DFT results

## trigonal Pd2HfS6 (P-3m1), start: r²SCAN, carriers: electrons
G0W0@r2SCAN, with spin-orbit coupling where it matters, averaged at 300 K, over all directions results
mean electron mass by G0W0: 0.61 mₑ

## cubic K8Bi3Ta5O24 (Pm-3m), start: r²SCAN, carriers: electrons
G0W0@r2SCAN, with spin-orbit coupling where it matters, averaged at 300 K, over all directions results
mean electron mass by G0W0: 0.28 mₑ

## monoclinic Hg2GeTe4 (Pc), start: r²SCAN, carriers: electrons
G0W0@r2SCAN, with spin-orbit coupling where it matters, averaged at 300 K, over all directions results
mean electron mass by G0W0: 0.09 mₑ

## trigonal Ni3Zr4S8 (P3m1), start: r²SCAN, carriers: electrons
G0W0@r2SCAN, with spin-orbit coupling where it matters, averaged at 300 K, over all directions results
mean electron mass by G0W0: 1.08 mₑ